Task: estimate the Slack's formula on r²SCAN's elastic constants result for CeO<sub>48</sub>PoSr<sub>23</sub>Te<sub>7</sub> [P-1, no. 2].
Answer: lattice thermal conductivity at room temperature from the Slack model 1.6 W m⁻¹ K⁻¹

Q: What does Slack's formula on r²SCAN+rVV10's elastic constants give for B3AsO6 [P212121]?
A: The lattice thermal conductivity at room temperature from the Slack model is 1.5 W m⁻¹ K⁻¹.

Q: What does Slack's formula on r²SCAN's elastic constants give for GaTaO4 [I41md]?
A: The lattice thermal conductivity at room temperature from the Slack model is 12.1 W m⁻¹ K⁻¹.

Task: estimate the Slack's formula on r²SCAN's elastic constants result for AgAl<sub>7</sub>BiCu<sub>15</sub>Ga<sub>8</sub>Te<sub>32</sub> [P-4, no. 81].
Answer: lattice thermal conductivity at room temperature from the Slack model 0.6 W m⁻¹ K⁻¹

Task: estimate the Slack's formula on r²SCAN+rVV10's elastic constants result for S<sub>24</sub>Sc<sub>4</sub>Zr<sub>9</sub> [C2/m, no. 12].
Answer: lattice thermal conductivity at room temperature from the Slack model 1.5 W m⁻¹ K⁻¹

Task: estimate the Slack's formula on r²SCAN+rVV10's elastic constants result for Rh2Ge3Te3 [R-3].
Answer: lattice thermal conductivity at room temperature from the Slack model 5.6 W m⁻¹ K⁻¹